DFT results

| compound | symmetry | case | observed | theory | calculated band gap [eV] |
|---|---|---|---|---|---|
| Ir3RhIn4 | Im-3m | - | - | HSE06 | 0.0 |
| HfV3Ga2C2 | P3m1 | - | - | HSE06 | 0.0 |
| Na2PbI4 | Cmmm | - | - | r²SCAN | 3.2 |
| alpha-GaN | - | +3% biaxial strain in the (11-20) plane, other dimensions held | unstrained GaN (wurtzite, P63mc): band gap = 3.4 eV (at Γ) | r²SCAN | 1.8 |
| SbSF | Pnma | - | - | r²SCAN+D3(BJ) | 1.7 |
| SrNiCuSi | R3m | on the lattice of SrNiCuGa | - | rVV10 | 0.0 |
| Si3CSn2 | Imm2 | -0.75% biaxial strain in the (100) plane | - | HSE06 | 0.0 |
| Cu4Zr2Se3S3 | Cm | -4.5% biaxial strain in the (001) plane | - | MN15 | 2.4 |